Crystal	Symmetry	Case	Method	Remark	Result
diamond cubic silicon	Fd-3m, cubic	substitutional germanium atom complexed with hydrogen at an interstitial site, charge 0, spin 1/2, about C3v symmetry, nucleus: Ge with 1 H at 1.71 Å and 3 Si at 2.36 Å, part of the defect and with the most spin	DD-PBE0 on HSE06 geometries	this charge is never the stable one; probably depends on the cell's size	∫(ρ↑ − ρ↓) dV over the atom's Voronoi cell 0.140 electrons
gaseous FeCp	-	name: (cyclopentadienyl)iron	binary-encounter-Bethe (BEB) theory on Hartree-Fock orbitals with an ωB97M-V threshold	not checked against measurements; Hartree-Fock's electronic state may differ from DFT's; a ground state's spin is unsure	total electron ionization (EI) cross-section maximum 14.3 Å²; electron energy at the peak of the ionisation cross section 71 eV